Calculated properties

Compound  Symmetry  Theory  Volume [Å³/atom]
LaPdZn  Pnma, #62  r²SCAN  21.5
Lu$_{4}$Sc$_{2}$Hf$_{4}$C$_{8}$Bi  P2/m, #10  r²SCAN  16.1
Ca$_{2}$ZnGa  Fm$\bar{3}$m, #225  r²SCAN  24.3
iron(II) molybdate  P$\bar{1}$, #2  r²SCAN+U  11.2